HSE gives the Sn interstitial in 4H-SiC [P63mc, hexagonal] (in the lowest form on its migration path) (remark: a rival form or path lies close; not checked against measurements) a ΔV_rel (q = +2, EF = EV) of 20.5 Å^3 and a charge-state +2 relaxation volume, Fermi level pinned to the conduction band edge of 21.2 Å^3.